NiAs-type MgSe (space group P6_3/mmc); r²SCAN; formation enthalpy -1.45 eV atom⁻¹ [experimental value: MgSe (NaCl type (B1), Fm-3m): formation enthalpy -272 kJ/mol (298 K)]
BiTe (space group R-3m); r²SCAN; total magnetic moment per atom 0.00 μB per atom
TlRh2O4 (space group R-3m); r²SCAN; shear modulus G 30 GPa; Young's modulus E 81 GPa
Sc3Ti2Ge3 (0001) (space group P6_3/mcm); r²SCAN; r2SCAN-calculated energy of nondissociative adsorption of CH4 -0.36 eV
CuThNS (space group R-3m); r²SCAN; cell volume per atom 17.3 Å³ per atom
Tl3AgI4 (space group Pmmn), (010) surface; r²SCAN+rVV10; specific surface energy 0.28 J m-2
Zr8O2N3 (221) (space group C2/m); r²SCAN; specific surface energy 1.68 J m-2
In4GeTe3S (space group Pa-3); r²SCAN+rVV10; mass density 5.93 g/cc; decomposition energy ΔEd (compound minus competing phases) 24 meV atom⁻¹; cohesive energy Ec 3.23 eV atom⁻¹
Hg(HF)2(OH)F (space group P2_1/m); r²SCAN+rVV10; shear modulus G 13 GPa; Young's modulus E 36 GPa
β-RbNdMo2O8; r²SCAN (remark: 4f moments left out); total magnetic moment per atom 0.00 μB per atom
marcasite-type RuAs2 (space group Pnnm); r²SCAN; formation enthalpy -0.45 eV atom⁻¹
CuBe2GaTe4 (space group I-4); r²SCAN+rVV10; total magnetic moment per atom 0.00 μB per atom
Hf3Ti2N6 (space group R-3m); GGA-PBEsol; formation enthalpy -1.69 eV atom⁻¹
Sc2Te3 (space group C2/m); r²SCAN+rVV10; calculated energy gap 0.00 eV
Cs2Sc6Se9 (space group P-31m); r²SCAN; cell volume per atom 27.3 Å³ per atom
MgSc2NbN4 (space group Cmmm); r²SCAN; total magnetic moment per atom 0.00 μB per atom
Zr3N4 (space group R-3m); GGA-PBEsol; mass density 6.50 g/cc; decomposition energy ΔEd (compound minus competing phases) 44 meV atom⁻¹ [experimental value: Zr3N4 (cubic (c-Zr3N4), I-43d): density 7.15 g/cm³]
TlGa9(OH)10F20 (space group P-1), (-211) surface; r²SCAN (remark: may be polar); specific surface energy 1.22 J m-2
Zr2Ni3Pd6Sn (space group P63/mmc); r²SCAN; mass density 10.31 g/cc; decomposition energy ΔEd (compound minus competing phases) 85 meV atom⁻¹; cohesive energy Ec 4.97 eV atom⁻¹; N(EF) 0.25 per eV per atom
La2TiVO6 (space group P2_1/c); r²SCAN+U; mass density 6.32 g/cc; decomposition energy ΔEd (compound minus competing phases) -33 meV atom⁻¹
CuGe (space group P213), (211) surface; r²SCAN; specific surface energy 0.08 J m-2
Bi2O3 (space group I-43d); HSE06; calculated energy gap 3.93 eV [experimental value: Bi2O3 (α): band gap 2.85 eV (indirect)]
NiAlF7 (space group P2_1/c); r²SCAN; total magnetic moment per atom 0.00 μB per atom
Ca2C3 (space group C2/m), (010) surface; r²SCAN+rVV10; specific surface energy 0.85 J m-2